Relaxed structures from a DFT study of Zr at the Σ19 (331)[1-10] symmetric tilt grain boundary in fcc Cu

They can include metastable forms and reference structures, such as a clean host or a free molecule. Learned potentials proposed many of the starting structures, and made any amorphous part.

A periodic cell (Cu224), relaxed in r2SCAN with the first 40 atoms held:
224
Lattice="10.1135 0 0 5.0567 11.0209 0 0 0 23.4153" pbc="T T T"
Cu 6.321 10.588 0.041
Cu 8.849 10.588 0.041
Cu 11.377 10.588 0.041
Cu 13.906 10.588 0.041
Cu 3.793 7.366 0.924
Cu 6.321 7.366 0.924
Cu 8.849 7.366 0.924
Cu 11.377 7.366 0.924
Cu 2.528 1.456 1.102
Cu 5.057 1.456 1.102
Cu 7.585 1.456 1.102
Cu 10.113 1.456 1.102
Cu 3.793 3.481 1.735
Cu 6.321 3.481 1.735
Cu 8.849 3.481 1.735
Cu 11.377 3.481 1.735
Cu 5.057 9.271 1.764
Cu 7.585 9.271 1.764
Cu 10.113 9.271 1.764
Cu 12.641 9.271 1.764
Cu 2.528 3.761 21.651
Cu 5.057 3.761 21.651
Cu 7.585 3.761 21.651
Cu 10.113 3.761 21.651
Cu 6.321 8.992 21.681
Cu 8.849 8.992 21.681
Cu 11.377 8.992 21.681
Cu 13.906 8.992 21.681
Cu 5.057 6.966 22.313
Cu 7.585 6.966 22.313
Cu 10.113 6.966 22.313
Cu 12.641 6.966 22.313
Cu 1.264 1.856 22.492
Cu 3.793 1.856 22.492
Cu 6.321 1.856 22.492
Cu 8.849 1.856 22.492
Cu 3.793 5.078 23.374
Cu 6.321 5.078 23.374
Cu 8.849 5.078 23.374
Cu 11.377 5.078 23.374
Cu 5.055 5.632 2.309
Cu 7.583 5.632 2.309
Cu 10.111 5.632 2.309
Cu 12.64 5.632 2.309
Cu 1.262 0.137 2.709
Cu 3.79 0.137 2.709
Cu 6.319 0.137 2.709
Cu 8.847 0.137 2.709
Cu 3.788 7.691 3.344
Cu 6.316 7.691 3.344
Cu 8.845 7.691 3.344
Cu 11.373 7.691 3.344
Cu 2.525 2.183 3.474
Cu 5.053 2.183 3.474
Cu 7.582 2.183 3.474
Cu 10.11 2.183 3.474
Cu 3.788 4.277 4.12
Cu 6.316 4.277 4.12
Cu 8.845 4.277 4.12
Cu 11.373 4.277 4.12
Cu 5.052 9.697 4.272
Cu 7.58 9.697 4.272
Cu 10.109 9.697 4.272
Cu 12.637 9.697 4.272
Cu 5.052 6.265 4.949
Cu 7.58 6.265 4.949
Cu 10.108 6.265 4.949
Cu 12.637 6.265 4.949
Cu 1.26 0.736 5.107
Cu 3.788 0.736 5.107
Cu 6.316 0.736 5.107
Cu 8.845 0.736 5.107
Cu 2.522 2.826 5.839
Cu 5.051 2.826 5.839
Cu 7.579 2.826 5.84
Cu 10.107 2.826 5.839
Cu 6.315 8.259 5.855
Cu 8.843 8.259 5.855
Cu 11.372 8.259 5.855
Cu 13.9 8.259 5.855
Cu 3.785 4.854 6.621
Cu 6.314 4.854 6.621
Cu 8.842 4.854 6.621
Cu 11.37 4.854 6.621
Cu 5.05 10.301 6.716
Cu 7.578 10.301 6.716
Cu 10.107 10.301 6.716
Cu 12.635 10.301 6.716
Cu 1.256 1.365 7.503
Cu 3.784 1.365 7.503
Cu 6.313 1.365 7.503
Cu 8.841 1.365 7.503
Cu 5.049 6.854 7.48
Cu 7.578 6.854 7.48
Cu 10.106 6.854 7.48
Cu 12.635 6.854 7.48
Cu 2.519 3.399 8.271
Cu 5.048 3.399 8.271
Cu 7.576 3.399 8.271
Cu 10.105 3.399 8.271
Cu 6.313 8.846 8.329
Cu 8.842 8.846 8.329
Cu 11.37 8.846 8.329
Cu 13.898 8.846 8.329
Cu 3.784 5.466 9.103
Cu 6.313 5.466 9.103
Cu 8.841 5.466 9.103
Cu 11.369 5.466 9.103
Cu 5.047 10.955 9.125
Cu 7.576 10.955 9.125
Cu 10.104 10.955 9.125
Cu 12.632 10.955 9.125
Cu 1.249 1.951 10.005
Cu 3.777 1.951 10.005
Cu 6.306 1.951 10.006
Cu 8.834 1.951 10.006
Cu 5.045 7.429 10.066
Cu 7.573 7.429 10.066
Cu 10.102 7.429 10.066
Cu 12.63 7.429 10.066
Cu 2.518 3.993 10.636
Cu 5.047 3.993 10.636
Cu 7.575 3.993 10.636
Cu 10.103 3.993 10.636
Cu 6.309 9.486 10.682
Cu 8.837 9.486 10.682
Cu 11.365 9.486 10.682
Cu 13.894 9.486 10.682
Cu 2.495 0.464 11.607
Cu 5.023 0.464 11.607
Cu 7.551 0.464 11.607
Cu 10.08 0.464 11.607
Cu 3.771 5.917 11.656
Cu 6.3 5.917 11.656
Cu 8.828 5.917 11.656
Cu 11.356 5.917 11.656
Cu 3.798 3.666 12.677
Cu 6.326 3.666 12.677
Cu 8.854 3.666 12.677
Cu 11.383 3.666 12.677
Cu 5.061 9.303 12.742
Cu 7.589 9.303 12.742
Cu 10.117 9.303 12.742
Cu 12.646 9.303 12.742
Cu 3.8 7.386 13.532
Cu 6.329 7.387 13.532
Cu 8.857 7.387 13.532
Cu 11.385 7.386 13.532
Cu 2.54 1.804 13.571
Cu 5.068 1.804 13.571
Cu 7.597 1.804 13.571
Cu 10.125 1.804 13.571
Cu 2.534 5.314 14.114
Cu 5.063 5.314 14.114
Cu 7.591 5.314 14.114
Cu 10.119 5.314 14.114
Cu 6.329 10.827 14.254
Cu 8.857 10.827 14.254
Cu 11.385 10.827 14.254
Cu 13.914 10.827 14.254
Cu 3.8 3.305 15.122
Cu 6.328 3.305 15.122
Cu 8.857 3.305 15.122
Cu 11.385 3.305 15.122
Cu 5.064 8.84 15.173
Cu 7.592 8.84 15.173
Cu 10.121 8.84 15.173
Cu 12.649 8.84 15.173
Cu 3.798 6.753 15.892
Cu 6.326 6.753 15.892
Cu 8.855 6.753 15.892
Cu 11.383 6.753 15.892
Cu 2.533 1.243 15.964
Cu 5.061 1.243 15.964
Cu 7.59 1.243 15.964
Cu 10.118 1.243 15.964
Cu 2.534 4.74 16.689
Cu 5.062 4.74 16.689
Cu 7.591 4.74 16.689
Cu 10.119 4.74 16.689
Cu 6.326 10.291 16.811
Cu 8.854 10.291 16.811
Cu 11.383 10.291 16.811
Cu 13.911 10.291 16.811
Cu 1.268 2.7 17.566
Cu 3.796 2.7 17.566
Cu 6.325 2.7 17.566
Cu 8.853 2.7 17.566
Cu 5.061 8.258 17.569
Cu 7.589 8.258 17.569
Cu 10.117 8.258 17.569
Cu 12.646 8.258 17.569
Cu 3.796 6.195 18.308
Cu 6.325 6.195 18.308
Cu 8.853 6.195 18.308
Cu 11.381 6.195 18.308
Cu 2.531 0.711 18.478
Cu 5.059 0.711 18.478
Cu 7.588 0.711 18.478
Cu 10.116 0.711 18.478
Cu 2.531 4.155 19.144
Cu 5.06 4.155 19.144
Cu 7.588 4.155 19.144
Cu 10.116 4.155 19.144
Cu 6.323 9.744 19.294
Cu 8.852 9.744 19.294
Cu 11.38 9.744 19.294
Cu 13.908 9.744 19.294
Cu 5.058 7.665 19.942
Cu 7.586 7.665 19.942
Cu 10.114 7.665 19.942
Cu 12.643 7.665 19.942
Cu 1.266 2.16 20.074
Cu 3.795 2.16 20.074
Cu 6.323 2.16 20.074
Cu 8.851 2.16 20.074
Cu 3.793 5.633 20.708
Cu 6.322 5.633 20.708
Cu 8.85 5.633 20.708
Cu 11.378 5.633 20.708
Cu 2.529 0.112 21.101
Cu 5.057 0.112 21.101
Cu 7.585 0.112 21.101
Cu 10.114 0.112 21.101

A periodic cell (Cu223Zr), relaxed in r2SCAN with the first 40 atoms held:
224
Lattice="10.1135 0 0 5.0567 11.0209 0 0 0 23.4153" pbc="T T T"
Cu 6.321 10.588 0.041
Cu 8.849 10.588 0.041
Cu 11.377 10.588 0.041
Cu 13.906 10.588 0.041
Cu 3.793 7.366 0.924
Cu 6.321 7.366 0.924
Cu 8.849 7.366 0.924
Cu 11.377 7.366 0.924
Cu 2.528 1.456 1.102
Cu 5.057 1.456 1.102
Cu 7.585 1.456 1.102
Cu 10.113 1.456 1.102
Cu 3.793 3.481 1.735
Cu 6.321 3.481 1.735
Cu 8.849 3.481 1.735
Cu 11.377 3.481 1.735
Cu 5.057 9.271 1.764
Cu 7.585 9.271 1.764
Cu 10.113 9.271 1.764
Cu 12.641 9.271 1.764
Cu 2.528 3.761 21.651
Cu 5.057 3.761 21.651
Cu 7.585 3.761 21.651
Cu 10.113 3.761 21.651
Cu 6.321 8.992 21.681
Cu 8.849 8.992 21.681
Cu 11.377 8.992 21.681
Cu 13.906 8.992 21.681
Cu 5.057 6.966 22.313
Cu 7.585 6.966 22.313
Cu 10.113 6.966 22.313
Cu 12.641 6.966 22.313
Cu 1.264 1.856 22.492
Cu 3.793 1.856 22.492
Cu 6.321 1.856 22.492
Cu 8.849 1.856 22.492
Cu 3.793 5.078 23.374
Cu 6.321 5.078 23.374
Cu 8.849 5.078 23.374
Cu 11.377 5.078 23.374
Cu 5.056 5.636 2.306
Cu 7.585 5.635 2.308
Cu 10.112 5.634 2.305
Cu 12.64 5.635 2.309
Cu 1.263 0.133 2.712
Cu 3.791 0.132 2.709
Cu 6.32 0.132 2.71
Cu 8.847 0.133 2.712
Cu 3.791 7.702 3.341
Cu 6.319 7.702 3.34
Cu 8.847 7.7 3.341
Cu 11.376 7.7 3.342
Cu 2.528 2.172 3.473
Cu 5.055 2.171 3.47
Cu 7.583 2.172 3.472
Cu 10.112 2.177 3.471
Cu 3.793 4.272 4.109
Cu 6.318 4.272 4.109
Cu 8.848 4.274 4.11
Cu 11.377 4.274 4.111
Cu 5.055 9.7 4.282
Cu 7.585 9.697 4.278
Cu 10.111 9.694 4.28
Cu 12.638 9.697 4.278
Cu 5.055 6.278 4.931
Cu 7.582 6.275 4.934
Cu 10.112 6.277 4.932
Cu 12.641 6.276 4.935
Cu 1.258 0.723 5.118
Cu 3.792 0.714 5.115
Cu 6.318 0.714 5.115
Cu 8.852 0.722 5.117
Cu 2.526 2.801 5.824
Cu 5.055 2.799 5.827
Cu 7.585 2.801 5.824
Cu 10.111 2.808 5.832
Cu 6.32 8.274 5.859
Cu 8.848 8.264 5.866
Cu 11.375 8.264 5.867
Cu 13.902 8.274 5.86
Cu 3.791 4.849 6.576
Cu 6.318 4.849 6.575
Cu 8.846 4.855 6.575
Cu 11.377 4.856 6.577
Cu 7.576 10.302 6.743
Cu 12.646 10.301 6.743
Cu 5.054 10.305 6.766
Cu 10.11 10.274 6.755
Cu 5.055 6.855 7.447
Cu 1.25 1.339 7.527
Cu 3.794 1.309 7.511
Cu 6.314 1.31 7.51
Cu 8.859 1.339 7.527
Cu 7.578 6.857 7.462
Cu 10.111 6.856 7.496
Cu 12.645 6.858 7.464
Cu 2.535 3.378 8.202
Cu 5.054 3.379 8.217
Cu 7.573 3.377 8.201
Cu 10.111 3.416 8.226
Cu 6.312 8.859 8.348
Cu 13.911 8.858 8.348
Cu 8.832 8.849 8.362
Cu 11.392 8.848 8.362
Cu 3.806 5.404 9.033
Cu 6.304 5.403 9.032
Cu 8.81 5.419 9.036
Cu 11.412 5.42 9.038
Cu 7.529 10.994 9.226
Cu 12.692 10.994 9.227
Cu 5.054 10.972 9.315
Cu 10.111 10.951 9.254
Cu 3.783 1.991 9.916
Cu 6.321 1.99 9.915
Cu 1.244 2.049 9.954
Cu 8.861 2.048 9.954
Cu 5.054 7.317 9.978
Cu 7.516 7.328 10.03
Cu 12.705 7.327 10.036
Zr 10.109 7.368 10.452
Cu 2.561 3.992 10.588
Cu 5.054 3.971 10.615
Cu 7.547 3.99 10.587
Cu 10.11 4.102 10.613
Cu 6.276 9.302 10.733
Cu 13.942 9.303 10.732
Cu 8.702 9.513 10.689
Cu 11.515 9.512 10.69
Cu 3.843 5.88 11.668
Cu 6.26 5.881 11.665
Cu 1.291 0.491 11.782
Cu 8.838 0.492 11.784
Cu 3.821 0.573 11.845
Cu 6.309 0.574 11.847
Cu 8.662 5.712 11.85
Cu 11.552 5.712 11.849
Cu 8.868 3.418 12.573
Cu 11.37 3.416 12.571
Cu 3.78 3.586 12.653
Cu 6.344 3.588 12.655
Cu 10.114 9.508 12.695
Cu 5.058 9.535 12.808
Cu 7.583 9.522 12.794
Cu 12.647 9.524 12.794
Cu 3.789 7.481 13.445
Cu 6.33 7.481 13.444
Cu 8.864 7.484 13.414
Cu 11.369 7.484 13.415
Cu 10.119 1.643 13.58
Cu 2.545 1.694 13.594
Cu 7.58 1.696 13.596
Cu 5.062 1.75 13.603
Cu 5.06 5.335 14.032
Cu 10.116 5.288 13.994
Cu 2.541 5.311 14.087
Cu 7.579 5.311 14.091
Cu 8.87 10.815 14.426
Cu 11.364 10.816 14.426
Cu 6.341 10.805 14.46
Cu 13.895 10.806 14.46
Cu 3.797 3.294 15.102
Cu 6.322 3.293 15.104
Cu 8.854 3.281 15.062
Cu 11.379 3.281 15.06
Cu 5.061 8.802 15.19
Cu 7.597 8.801 15.189
Cu 10.118 8.809 15.159
Cu 12.638 8.802 15.189
Cu 3.794 6.731 15.836
Cu 6.326 6.731 15.836
Cu 8.857 6.729 15.821
Cu 11.376 6.729 15.82
Cu 2.534 1.271 16.033
Cu 5.058 1.267 16.035
Cu 7.584 1.27 16.035
Cu 10.116 1.266 16.03
Cu 10.116 4.727 16.627
Cu 2.526 4.73 16.656
Cu 5.06 4.737 16.657
Cu 7.593 4.729 16.657
Cu 6.323 10.276 16.874
Cu 8.851 10.276 16.858
Cu 11.38 10.276 16.858
Cu 13.909 10.276 16.874
Cu 10.116 8.226 17.549
Cu 1.265 2.726 17.576
Cu 3.795 2.725 17.586
Cu 6.321 2.724 17.587
Cu 8.852 2.725 17.577
Cu 5.059 8.226 17.566
Cu 7.589 8.226 17.566
Cu 12.643 8.226 17.566
Cu 3.792 6.18 18.284
Cu 6.325 6.18 18.284
Cu 8.854 6.178 18.277
Cu 11.376 6.178 18.276
Cu 2.529 0.719 18.511
Cu 5.057 0.716 18.51
Cu 7.586 0.718 18.512
Cu 10.114 0.722 18.515
Cu 2.528 4.167 19.144
Cu 5.058 4.169 19.147
Cu 7.587 4.166 19.143
Cu 10.114 4.169 19.136
Cu 6.32 9.732 19.307
Cu 8.85 9.731 19.3
Cu 11.377 9.731 19.3
Cu 13.906 9.732 19.307
Cu 5.056 7.652 19.938
Cu 7.586 7.652 19.936
Cu 10.113 7.654 19.93
Cu 12.639 7.652 19.937
Cu 1.265 2.178 20.081
Cu 3.793 2.174 20.083
Cu 6.321 2.174 20.083
Cu 8.849 2.177 20.082
Cu 3.791 5.634 20.706
Cu 6.322 5.634 20.706
Cu 8.849 5.634 20.704
Cu 11.376 5.634 20.704
Cu 2.528 0.114 21.104
Cu 5.057 0.112 21.106
Cu 7.585 0.113 21.107
Cu 10.113 0.115 21.107

A periodic cell (Cu223Zr), relaxed in r2SCAN with the first 40 atoms held:
224
Lattice="10.1135 0 0 5.0567 11.0209 0 0 0 23.4153" pbc="T T T"
Cu 6.321 10.588 0.041
Cu 8.849 10.588 0.041
Cu 11.377 10.588 0.041
Cu 13.906 10.588 0.041
Cu 3.793 7.366 0.924
Cu 6.321 7.366 0.924
Cu 8.849 7.366 0.924
Cu 11.377 7.366 0.924
Cu 2.528 1.456 1.102
Cu 5.057 1.456 1.102
Cu 7.585 1.456 1.102
Cu 10.113 1.456 1.102
Cu 3.793 3.481 1.735
Cu 6.321 3.481 1.735
Cu 8.849 3.481 1.735
Cu 11.377 3.481 1.735
Cu 5.057 9.271 1.764
Cu 7.585 9.271 1.764
Cu 10.113 9.271 1.764
Cu 12.641 9.271 1.764
Cu 2.528 3.761 21.651
Cu 5.057 3.761 21.651
Cu 7.585 3.761 21.651
Cu 10.113 3.761 21.651
Cu 6.321 8.992 21.681
Cu 8.849 8.992 21.681
Cu 11.377 8.992 21.681
Cu 13.906 8.992 21.681
Cu 5.057 6.966 22.313
Cu 7.585 6.966 22.313
Cu 10.113 6.966 22.313
Cu 12.641 6.966 22.313
Cu 1.264 1.856 22.492
Cu 3.793 1.856 22.492
Cu 6.321 1.856 22.492
Cu 8.849 1.856 22.492
Cu 3.793 5.078 23.374
Cu 6.321 5.078 23.374
Cu 8.849 5.078 23.374
Cu 11.377 5.078 23.374
Cu 5.058 5.63 2.309
Cu 7.582 5.63 2.309
Cu 10.113 5.63 2.304
Cu 12.641 5.63 2.306
Cu 1.262 0.129 2.712
Cu 3.791 0.129 2.708
Cu 6.319 0.131 2.712
Cu 8.847 0.129 2.708
Cu 3.792 7.699 3.336
Cu 6.318 7.702 3.339
Cu 8.844 7.699 3.336
Cu 11.375 7.703 3.33
Cu 2.522 2.158 3.472
Cu 5.055 2.154 3.483
Cu 7.583 2.154 3.482
Cu 10.116 2.157 3.472
Cu 3.792 4.24 4.103
Cu 6.319 4.238 4.118
Cu 8.847 4.24 4.103
Cu 11.376 4.242 4.101
Cu 5.052 9.697 4.277
Cu 7.583 9.697 4.276
Cu 10.109 9.693 4.27
Cu 12.642 9.692 4.271
Cu 5.056 6.253 4.91
Cu 7.581 6.253 4.91
Cu 10.111 6.257 4.899
Cu 12.64 6.257 4.901
Cu 1.262 0.696 5.14
Cu 3.776 0.706 5.121
Cu 6.318 0.676 5.139
Cu 8.861 0.706 5.121
Cu 2.524 2.747 5.843
Cu 10.112 2.748 5.843
Cu 3.792 8.266 5.846
Cu 6.319 8.269 5.843
Cu 8.844 8.265 5.844
Cu 5.062 2.725 5.86
Cu 7.573 2.725 5.858
Cu 11.374 8.274 5.854
Cu 3.804 4.781 6.523
Cu 8.831 4.78 6.522
Cu 11.375 4.803 6.52
Cu 6.318 4.789 6.56
Cu 5.068 10.283 6.774
Cu 7.566 10.284 6.774
Cu 10.069 10.287 6.751
Cu 12.68 10.288 6.751
Cu 5.069 6.821 7.397
Cu 7.568 6.82 7.397
Cu 10.082 6.812 7.389
Cu 12.667 6.812 7.39
Cu 6.318 1.223 7.618
Cu 1.261 1.265 7.607
Cu 3.768 1.273 7.59
Cu 8.868 1.273 7.59
Cu 2.527 3.34 8.217
Cu 5.07 3.305 8.241
Cu 7.567 3.305 8.24
Cu 10.109 3.341 8.217
Cu 8.758 8.818 8.349
Cu 6.319 8.822 8.357
Cu 13.992 8.819 8.352
Zr 11.373 8.911 8.658
Cu 3.836 5.327 8.911
Cu 8.801 5.326 8.911
Cu 11.374 5.356 8.897
Cu 6.318 5.37 8.966
Cu 4.984 0.061 9.435
Cu 7.654 0.059 9.433
Cu 5.066 10.919 9.418
Cu 7.57 10.917 9.419
Cu 1.26 2.084 10.013
Cu 3.74 2.118 10.045
Cu 8.893 2.118 10.046
Cu 10.019 7.044 9.99
Cu 12.729 7.045 9.99
Cu 5.061 7.239 9.958
Cu 7.574 7.239 9.958
Cu 6.316 2.072 10.109
Cu 5.053 4.111 10.61
Cu 7.582 4.11 10.61
Cu 2.515 4.174 10.603
Cu 10.12 4.172 10.603
Cu 6.314 9.161 10.763
Cu 8.974 9.153 10.75
Cu 13.768 9.153 10.75
Cu 11.374 8.482 11.313
Cu 6.325 0.168 11.616
Cu 1.268 0.419 11.744
Cu 3.781 0.41 11.733
Cu 8.87 0.409 11.733
Cu 6.316 5.958 11.693
Cu 3.843 5.918 11.787
Cu 8.789 5.917 11.787
Cu 11.372 5.97 11.808
Cu 3.791 3.602 12.609
Cu 6.323 3.642 12.626
Cu 8.856 3.602 12.61
Cu 11.38 3.626 12.608
Cu 5.055 9.535 12.786
Cu 7.586 9.536 12.785
Cu 10.064 9.582 12.904
Cu 12.691 9.579 12.905
Cu 5.079 1.685 13.409
Cu 7.568 1.684 13.408
Cu 2.528 1.728 13.471
Cu 10.119 1.727 13.47
Cu 3.787 7.531 13.511
Cu 6.322 7.528 13.467
Cu 8.858 7.532 13.507
Cu 11.378 7.539 13.61
Cu 2.532 5.354 14.058
Cu 5.061 5.36 14.05
Cu 7.582 5.36 14.051
Cu 10.112 5.354 14.058
Cu 6.322 10.87 14.419
Cu 8.825 10.893 14.454
Cu 11.379 10.881 14.466
Cu 13.933 10.892 14.454
Cu 3.803 3.284 15.031
Cu 6.322 3.275 15.032
Cu 8.842 3.283 15.032
Cu 11.379 3.3 15.043
Cu 5.064 8.861 15.205
Cu 7.584 8.86 15.204
Cu 10.106 8.873 15.263
Cu 12.654 8.873 15.264
Cu 6.322 6.764 15.837
Cu 3.793 6.761 15.857
Cu 8.851 6.76 15.855
Cu 11.379 6.758 15.904
Cu 2.522 1.32 16.002
Cu 5.054 1.315 15.996
Cu 7.59 1.314 15.996
Cu 10.122 1.32 16.002
Cu 2.535 4.732 16.632
Cu 5.061 4.736 16.621
Cu 7.583 4.736 16.622
Cu 10.109 4.732 16.632
Cu 6.322 10.325 16.861
Cu 8.844 10.329 16.88
Cu 11.378 10.332 16.893
Cu 13.914 10.33 16.88
Cu 1.264 2.745 17.572
Cu 3.794 2.743 17.565
Cu 6.321 2.74 17.563
Cu 8.848 2.743 17.566
Cu 5.058 8.259 17.571
Cu 7.585 8.259 17.57
Cu 10.113 8.261 17.6
Cu 12.643 8.261 17.601
Cu 3.795 6.189 18.279
Cu 6.321 6.191 18.267
Cu 8.848 6.189 18.278
Cu 11.378 6.181 18.296
Cu 2.526 0.748 18.509
Cu 5.055 0.749 18.514
Cu 7.587 0.749 18.514
Cu 10.115 0.747 18.509
Cu 2.53 4.175 19.138
Cu 5.058 4.177 19.131
Cu 7.583 4.176 19.132
Cu 10.112 4.175 19.138
Cu 6.321 9.753 19.304
Cu 8.848 9.754 19.313
Cu 11.378 9.756 19.32
Cu 13.907 9.754 19.313
Cu 5.056 7.662 19.934
Cu 7.583 7.662 19.934
Cu 10.112 7.658 19.945
Cu 12.64 7.659 19.946
Cu 1.264 2.188 20.084
Cu 3.792 2.19 20.081
Cu 6.321 2.19 20.082
Cu 8.849 2.189 20.082
Cu 3.793 5.636 20.703
Cu 6.32 5.638 20.697
Cu 8.847 5.636 20.702
Cu 11.377 5.633 20.711
Cu 2.529 0.119 21.109
Cu 5.056 0.12 21.112
Cu 7.586 0.121 21.111
Cu 10.114 0.12 21.108

A periodic cell (Cu223Zr), relaxed in r2SCAN with the first 40 atoms held:
224
Lattice="10.1135 0 0 5.0567 11.0209 0 0 0 23.4153" pbc="T T T"
Cu 6.321 10.588 0.041
Cu 8.849 10.588 0.041
Cu 11.377 10.588 0.041
Cu 13.906 10.588 0.041
Cu 3.793 7.366 0.924
Cu 6.321 7.366 0.924
Cu 8.849 7.366 0.924
Cu 11.377 7.366 0.924
Cu 2.528 1.456 1.102
Cu 5.057 1.456 1.102
Cu 7.585 1.456 1.102
Cu 10.113 1.456 1.102
Cu 3.793 3.481 1.735
Cu 6.321 3.481 1.735
Cu 8.849 3.481 1.735
Cu 11.377 3.481 1.735
Cu 5.057 9.271 1.764
Cu 7.585 9.271 1.764
Cu 10.113 9.271 1.764
Cu 12.641 9.271 1.764
Cu 2.528 3.761 21.651
Cu 5.057 3.761 21.651
Cu 7.585 3.761 21.651
Cu 10.113 3.761 21.651
Cu 6.321 8.992 21.681
Cu 8.849 8.992 21.681
Cu 11.377 8.992 21.681
Cu 13.906 8.992 21.681
Cu 5.057 6.966 22.313
Cu 7.585 6.966 22.313
Cu 10.113 6.966 22.313
Cu 12.641 6.966 22.313
Cu 1.264 1.856 22.492
Cu 3.793 1.856 22.492
Cu 6.321 1.856 22.492
Cu 8.849 1.856 22.492
Cu 3.793 5.078 23.374
Cu 6.321 5.078 23.374
Cu 8.849 5.078 23.374
Cu 11.377 5.078 23.374
Cu 5.058 5.624 2.313
Cu 7.583 5.624 2.312
Cu 10.111 5.628 2.302
Cu 12.643 5.628 2.303
Cu 1.263 0.13 2.697
Cu 3.793 0.127 2.71
Cu 6.319 0.126 2.711
Cu 8.846 0.126 2.709
Cu 3.795 7.686 3.334
Cu 6.319 7.68 3.339
Cu 8.843 7.686 3.333
Cu 11.376 7.692 3.331
Cu 2.527 2.151 3.472
Cu 5.058 2.155 3.479
Cu 7.58 2.155 3.479
Cu 10.111 2.152 3.473
Cu 3.794 4.238 4.122
Cu 6.32 4.243 4.126
Cu 8.845 4.238 4.122
Cu 11.377 4.242 4.072
Cu 5.065 9.685 4.26
Cu 7.573 9.685 4.261
Cu 10.11 9.679 4.273
Cu 12.641 9.679 4.273
Cu 5.054 6.242 4.934
Cu 7.585 6.243 4.934
Cu 10.105 6.245 4.899
Cu 12.648 6.245 4.901
Cu 1.263 0.675 5.115
Cu 3.794 0.678 5.12
Cu 6.319 0.68 5.131
Cu 8.845 0.678 5.12
Cu 2.53 2.742 5.825
Cu 10.109 2.743 5.825
Cu 5.055 2.754 5.848
Cu 7.584 2.754 5.848
Cu 11.376 8.23 5.83
Cu 3.817 8.262 5.824
Cu 8.822 8.262 5.824
Cu 6.319 8.241 5.851
Cu 11.376 4.787 6.495
Cu 3.782 4.808 6.598
Cu 6.319 4.811 6.586
Cu 8.857 4.809 6.597
Cu 5.053 10.245 6.756
Cu 7.585 10.244 6.757
Cu 10.124 10.22 6.764
Cu 12.627 10.22 6.763
Cu 10.064 6.853 7.381
Cu 12.69 6.854 7.383
Cu 1.262 1.239 7.523
Cu 3.818 1.215 7.526
Cu 8.819 1.215 7.526
Cu 5.068 6.821 7.451
Cu 7.571 6.822 7.451
Cu 6.318 1.244 7.551
Cu 2.58 3.266 8.199
Cu 5.073 3.336 8.229
Cu 7.564 3.336 8.229
Cu 10.055 3.267 8.199
Cu 6.32 8.818 8.361
Cu 8.842 8.811 8.366
Cu 11.377 8.761 8.377
Cu 13.912 8.813 8.366
Cu 3.864 5.367 9.071
Cu 6.319 5.369 9.059
Cu 8.774 5.369 9.07
Zr 11.375 5.364 9.097
Cu 5.058 10.887 9.311
Cu 7.577 10.886 9.31
Cu 10.115 10.865 9.32
Cu 12.634 10.865 9.32
Cu 3.821 1.931 9.902
Cu 8.813 1.931 9.903
Cu 1.26 1.956 9.895
Cu 6.318 1.95 9.932
Cu 5.064 7.298 10.002
Cu 7.569 7.297 10.004
Cu 10.053 7.365 10.087
Cu 12.696 7.366 10.084
Cu 2.58 3.831 10.716
Cu 10.057 3.834 10.718
Cu 5.067 3.938 10.652
Cu 7.569 3.94 10.651
Cu 6.315 9.236 10.769
Cu 8.8 9.296 10.77
Cu 11.371 9.261 10.774
Cu 13.943 9.298 10.771
Cu 3.775 5.869 11.662
Cu 6.313 5.894 11.669
Cu 8.851 5.87 11.663
Cu 1.267 0.469 11.775
Cu 3.794 0.494 11.798
Cu 6.324 0.465 11.796
Cu 8.853 0.495 11.801
Cu 11.372 5.897 11.763
Cu 3.83 3.682 12.748
Cu 6.324 3.67 12.703
Cu 8.817 3.683 12.749
Cu 11.38 3.678 12.726
Cu 5.06 9.565 12.818
Cu 7.58 9.564 12.817
Cu 10.1 9.565 12.806
Cu 12.652 9.565 12.806
Cu 3.794 7.523 13.425
Cu 6.321 7.53 13.43
Cu 8.848 7.524 13.426
Cu 2.532 1.767 13.518
Cu 5.063 1.758 13.527
Cu 7.583 1.758 13.529
Cu 10.115 1.767 13.519
Cu 11.378 7.555 13.471
Cu 2.531 5.405 14.089
Cu 5.063 5.411 14.069
Cu 7.581 5.411 14.069
Cu 10.112 5.405 14.09
Cu 6.323 10.891 14.435
Cu 8.848 10.887 14.438
Cu 11.379 10.877 14.429
Cu 13.911 10.887 14.438
Cu 3.792 3.318 15.118
Cu 6.322 3.323 15.101
Cu 8.852 3.317 15.119
Cu 11.379 3.32 15.108
Cu 5.061 8.859 15.191
Cu 7.585 8.859 15.191
Cu 10.109 8.864 15.194
Cu 12.65 8.864 15.194
Cu 3.796 6.787 15.843
Cu 6.322 6.787 15.843
Cu 8.849 6.787 15.843
Cu 11.379 6.787 15.854
Cu 2.529 1.314 16.019
Cu 5.058 1.312 16.016
Cu 7.585 1.311 16.017
Cu 10.115 1.313 16.019
Cu 2.53 4.772 16.667
Cu 5.058 4.774 16.658
Cu 7.586 4.774 16.657
Cu 10.114 4.772 16.668
Cu 6.322 10.321 16.862
Cu 8.848 10.319 16.865
Cu 11.378 10.32 16.86
Cu 13.908 10.319 16.866
Cu 8.849 2.75 17.587
Cu 1.264 2.753 17.585
Cu 3.794 2.751 17.587
Cu 6.321 2.753 17.583
Cu 5.058 8.268 17.57
Cu 7.584 8.267 17.571
Cu 10.114 8.268 17.571
Cu 12.642 8.269 17.57
Cu 3.793 6.212 18.287
Cu 6.321 6.21 18.287
Cu 8.849 6.212 18.287
Cu 11.378 6.212 18.291
Cu 2.528 0.743 18.509
Cu 5.057 0.743 18.508
Cu 7.584 0.743 18.508
Cu 10.113 0.743 18.509
Cu 2.529 4.187 19.148
Cu 5.057 4.188 19.143
Cu 7.586 4.188 19.143
Cu 10.113 4.188 19.148
Cu 6.321 9.755 19.306
Cu 8.849 9.755 19.307
Cu 11.377 9.755 19.305
Cu 13.906 9.755 19.308
Cu 5.057 7.669 19.939
Cu 7.583 7.669 19.939
Cu 10.112 7.669 19.94
Cu 12.642 7.67 19.94
Cu 1.264 2.188 20.082
Cu 3.793 2.188 20.082
Cu 6.321 2.189 20.084
Cu 8.849 2.187 20.083
Cu 3.793 5.642 20.707
Cu 6.321 5.642 20.707
Cu 8.848 5.643 20.707
Cu 11.377 5.643 20.708
Cu 2.528 0.119 21.107
Cu 5.056 0.119 21.108
Cu 7.585 0.119 21.107
Cu 10.114 0.119 21.107
